neptunium dodecaboride (space group Fm3̄m, No. 225); PBEsol (remark: doubtful); mean NN distance 1.775 Å
Rh₃Co₁₃ (space group Cmm2, No. 35), +2% equibiaxial strain in (010), other strain components zero; PBEsol; mean NN distance 2.484 Å; smallest first-neighbour distance of rhodium 2.498 Å; maximum first-shell Rh–neighbour separation r_max 2.697 Å
CsNbI₅Cl (space group P1, No. 1), in the unit cell of RbNbI₅Cl; PBEsol; mean NN distance 2.762 Å; mean distance between the cesium site and the 11 closest atoms 3.927 Å
TiIrCuAl₅ (space group P3m1, No. 156), +3% equibiaxial strain in (0001), other strain components zero; r²SCAN; mean NN distance 2.576 Å; smallest first-neighbour distance of iridium 2.535 Å; maximum first-shell Ir–neighbour separation r_max 2.917 Å
C₁₀H₆S₂ (space group P1̄, No. 2), in the unit cell of C₁₀H₆Se₂; HSE06+D3; mean NN distance 1.221 Å; mean distance between the sulfur site and the 2 closest atoms 1.724 Å
ScRhSnAl₄ (space group P4/mmm, No. 123), in the unit cell of ScRhGaAl₄; r²SCAN; mean NN distance 2.599 Å; mean distance between the tin site and the 12 closest atoms 2.931 Å
ordered Hg₀.₇₅Zn₀.₂₅Se (space group Amm2, No. 38), +1.5% equibiaxial strain in (100), other strain components zero; r²SCAN; mean NN distance 2.596 Å; smallest first-neighbour distance of mercury 2.667 Å; maximum first-shell Hg–neighbour separation r_max 2.720 Å
AgMn₂SbTe₄ (space group I4̄2m, No. 121), in the unit cell of AgCu₂SbTe₄; r²SCAN; mean NN distance 2.643 Å; mean distance between the manganese site and the 4 closest atoms 2.604 Å
D0a TaNi₃, -1.5% equibiaxial strain in (001), other strain components zero; r²SCAN; mean NN distance 2.481 Å; smallest first-neighbour distance of tantalum 2.498 Å; maximum first-shell Ta–neighbour separation r_max 2.603 Å
YGa₂ (space group Cmcm, No. 63), in the unit cell of YSn₂; r²SCAN; mean NN distance 2.985 Å; mean distance between the gallium site and the 12 closest atoms 3.446 Å
Sc₂AgLi (space group Cmcm, No. 63), in the unit cell of Sc₂AgZn; r²SCAN; mean NN distance 2.889 Å; mean distance between the lithium site and the 14 closest atoms 3.117 Å
HfMo2Se2Te4 (space group P3m1), on the lattice of TiMo2Se2Te4; r2SCAN+rVV10; mean NN distance 2.693 Å; mean distance between the hafnium site and the 6 closest atoms 2.649 Å
Mo₄Ru₂NiAl₉ (space group P4mm, No. 99), in the unit cell of Ti₄Ru₂NiAl₉; r²SCAN; mean NN distance 2.695 Å; mean distance between the molybdenum site and the 12 closest atoms 2.754 Å
Ta3NbN4 (space group Imm2), +1% biaxial strain in the (010) plane, other dimensions held; r²SCAN; mean NN distance 2.237 Å; smallest first-neighbour distance of niobium 2.250 Å; maximum first-shell Nb–neighbour separation r_max 2.257 Å
NaCu₂LaAs₂ (space group P3̄m1, No. 164), in the unit cell of NaCu₂LaP₂; r²SCAN; mean NN distance 2.574 Å; mean distance between the arsenic site and the 3 closest atoms 2.346 Å
MgScPt₄Ga₂ (space group Amm2, No. 38), in the unit cell of MgScPt₄Si₂; r²SCAN; mean NN distance 2.557 Å; mean first-shell distance ⟨R⟩ for the Ga site 2.579 Å